DFT results

## MoSiC₂ in P3m1, +1% biaxial strain in the (10-10) plane
WC results
mean Fermi velocity ⟨v_F⟩: 3.458 10⁵ m/s

## ordered Mg₀.₇₅Cd₀.₁₂₅Zn₀.₁₂₅Se in C2/m
DFT (PBE) results
formation energy from the elements: -1.02 eV/atom

## SiGe5N8 in Pm, +0.75% biaxial strain in the (001) plane
r2SCAN meta-GGA results
cell volume per atom: 12.1 Å^3/atom

## ordered Mo₀.₅W₀.₅S₂ in P-6m2, +1% biaxial strain in the (0001) plane
GFN1-xTB (tight binding) results
remark: doubtful: it relaxed to a cell whose proportions differ from the given one's by over 8%
cell volume per atom: 17.6 Å^3/atom